| compound | case | method | remark | reaction energy per molecule (from the uncoated surface and the gas, negative if favourable) [eV] |
|---|---|---|---|---|
| pristine Cu(111) | ordered monolayer of the thiol C11H25NS (R-SH → RS* + ½ H2, R = 11-aminoundecyl), surface density 3.64 molecules per nm², 1 in each cell | optB88-vdW on rev-vdW-DF2 geometries | not checked against measurements; without the metal adatoms that real thiolates bind | -2.46 |